First-principles data

Formula; System; Functional; Remark; Result
bare Cu(111) surface; "reaction Hf(NMe2)4 → Hf(NMe2)3* + NMe2* (Hf(NMe2)4 = tetrakis(dimethylamido)hafnium) at a full inhibitor layer of isopropanol (bound by iPrOH → C3H7O* + ½ H2; 3.4 per nm²), less one molecule per cell,, 10 Pa gas pressure, 1.48 nm² cell"; transition-state theory on rev-vdW-DF2//r2SCAN+rVV10; "not checked against measurements; an unconfirmed saddle; the inhibitors move aside, over an unknown barrier; the product can fall back, so it assumes a further step that takes 1 s; with estimated vibrations"; "common logarithm of the net per-site reaction rate in s⁻¹ at 150 °C, competition from other reactions ignored -26.9; common logarithm of the net per-site reaction rate in s⁻¹ at 250 °C, competition from other reactions ignored -25.3; common logarithm of the net per-site reaction rate in s⁻¹ at 350 °C, competition from other reactions ignored -24.2"
chlorinated monoclinic HfO2(-111), with 2.3 terminal Cl and 6.9 bridging Cl per nm²; methoxo(methyl)bis(methylcyclopentadienyl)hafnium adsorbed, 1.31 nm² cell; transition-state theory on HSE06-D3(BJ)//r2SCAN+rVV10; "not checked against measurements; includes the strain of a crowded layer"; "kB T² d ln k_des/dT for molecular desorption at 250 °C 0.84 eV; log10 of the first-order rate constant for molecular desorption in s⁻¹ at 150 °C 8.6; log10 of the first-order rate constant for molecular desorption in s⁻¹ at 250 °C 10.6; log10 of the first-order rate constant for molecular desorption in s⁻¹ at 350 °C 11.8; log10 of the first-order rate constant for molecular desorption in s⁻¹ at 450 °C 12.8"
clean (100)-oriented TiN surface; "reaction [I]* + Ru(EtCp)2 → EtCp* + [I]Ru(EtCp) (Ru(EtCp)2 = bis(ethylcyclopentadienyl)ruthenium) at a full inhibitor layer of iodoethane (bound by EtI → C2H5* + I*; 1.7 per nm²), 10 Pa gas pressure, 1.78 nm² cell"; transition-state theory on r2SCAN+rVV10; "not checked against measurements; no saddle was found; the products lie above the transition state; with estimated vibrations"; "common logarithm of the net per-site reaction rate in s⁻¹ at 150 °C, competition from other reactions ignored -27.3; common logarithm of the net per-site reaction rate in s⁻¹ at 250 °C, competition from other reactions ignored -18.9; common logarithm of the net per-site reaction rate in s⁻¹ at 350 °C, competition from other reactions ignored -13.5"
α-cristobalite SiO2(101) with 4.9 single silanols per nm²; "reaction Ru(PhEt)(Et-chd) → Ru(PhEt)* + Et-chd (with further changes of bonds; Ru(PhEt)(Et-chd) = (1-ethyl-1,4-cyclohexadiene)(ethylbenzene)ruthenium), 1.63 nm² cell"; ωB97M-V//r2SCAN+rVV10; not checked against measurements; reaction energy including product desorption, relative to the separated reactants, with the surface annealed 0.27 eV
bare W(110); "reaction MoO2(acac)2 → MoO(acac)2* + O* (MoO2(acac)2 = bis(acetylacetonato)dioxomolybdenum) at a full inhibitor layer of acetic acid (bound by AcOH → C2H3O2* + ½ H2; 7.4 per nm²), 1.48 nm² cell, gas at 10 Pa"; transition-state theory on r2SCAN+rVV10; "not checked against measurements; from a constrained structure, not a true saddle; the final products' energy is unknown; the inhibitors move aside, over an unknown barrier; with estimated vibrations"; "common logarithm of the net per-site reaction rate in s⁻¹ at 150 °C, competition from other reactions ignored -50.4; common logarithm of the net per-site reaction rate in s⁻¹ at 250 °C, competition from other reactions ignored -41.8; common logarithm of the net per-site reaction rate in s⁻¹ at 350 °C, competition from other reactions ignored -36.0"
bare Ru(0001); "reaction Ru(tmm)(CO)3 → C7H5O3Ru* + H* (by C-H scission; Ru(tmm)(CO)3 = tricarbonyl(trimethylenemethane)ruthenium) at a full inhibitor layer of butyltrihydroxysilane (bound by Si(nBu)(OH)3 → SiC4H11O3* + ½ H2; 5.1 per nm²), 1.57 nm² cell, gas at 10 Pa"; transition-state theory on rev-vdW-DF2//r2SCAN+rVV10; "not checked against measurements; from a constrained structure, not a true saddle; the final products' energy is unknown; the inhibitors move aside, over an unknown barrier; with estimated vibrations"; "common logarithm of the net per-site reaction rate in s⁻¹ at 150 °C, competition from other reactions ignored -46.9; common logarithm of the net per-site reaction rate in s⁻¹ at 250 °C, competition from other reactions ignored -38.2; common logarithm of the net per-site reaction rate in s⁻¹ at 350 °C, competition from other reactions ignored -32.2"